Calculated properties

TaHfSiGe (Pm) was studied in MACE-MPA-0 (machine-learned potential), where its shear modulus (Hill average) equals 80.37 GPa and its Young's modulus (Hill average) equals 204.6 GPa.
Li4Cd2SnGeS8 (Pm) (at 0.5 GPa) was studied in PBE0@PBE, where its calculated band gap equals 3.92 eV.
Within SevenNet-0 (machine-learned potential), Ga3N2P (Imm2) is found to have a volume of 14.8 Å³/atom.
Within DFT (PBEsol), indium gallium aluminum antimonide (InGaAlSb3) (Imm2) (+2% biaxial strain in the (100) plane) is found to have an energy relative to the unstrained cell of 7.253 meV/atom and a mean in-plane stress, positive in tension of 1.864 GPa.